First-principles data

HSE06-D3(BJ)//r2SCAN+rVV10 predicts that the etch step (*O)3Si(OH) + HF(g) + NH3(g) → (*O)2SiF(OH) + *OH + NH3(g) (HF breaking the Si-O back bond, with NH3 as the proton's relay) on amorphous SiO₂ slab with an areal density of 4.1 OH per nm² (at a site where one Si atom starts bonded to O at 1.60, O at 1.63, O at 1.64, O at 1.64 Å, 1.45 nm² cell) (remark: not checked against measurements; a better way to the gas may need less; one patch of a glass that a learned potential made; one site of one small amorphous model; the surface is metastable, as it has a lower form) has a desorption energy of the gaseous reaction product of 0.71 eV.